First-principles data

Task: estimate the RPA, on RPBE's structures result for a (001)-oriented surface of tetragonal ZrSiS (zirconium silicon sulfide) (P4/nmm) (sites: 1).
Answer: nitrogen adsorption energy in the random phase approximation 2.01 eV

Task: estimate the r²SCAN+rVV10 result for PdHfTe2 (Pmna).
Answer: volume per atom 26.3 Å³/atom

Q: What does HSEsol give for tetragonal Zn8GaSi7Sb16 (I-4)?
A: The volume per atom is 26.9 Å³/atom.

Task: estimate the r²SCAN+rVV10 result for tetragonal HfAl2Ge (I-4m2).
Answer: G-modulus 79 GPa and Young's modulus 192 GPa

Q: What does DFT (r2SCAN) give for C_i in hexagonal ordered Hf0.5Ti0.5Pd3 (P6_3/mmc)?
A: The C–host binding energy for a single guest atom is -2.24 eV, the ΔV_rel(C_i) is 9.2 Å^3 and the C-induced change in net cell magnetic moment (one atom added) is 0.00 μ_B.

Task: estimate the DFT (r2SCAN) result for monoclinic Nd5Te7 (C2/m).
Answer: ρ_calc 6.35 g/cc, E_hull (compound itself excluded from the hull) 24 meV/atom and DOS at E_F 0.18 per eV per atom

Task: estimate the HSE06 with spin-orbit coupling result for tetragonal ordered ZnTe0.25Se0.75 (I-42m).
Answer: E_g,dir − E_g (HSE06+SOC) 0.00 eV and spin–orbit lowering of the HSE06 gap E_g 0.20 eV

Q: What does DFT (r2SCAN) give for tetragonal LaZrSb (P4/nmm)?
A: The formation energy is -0.97 eV per atom.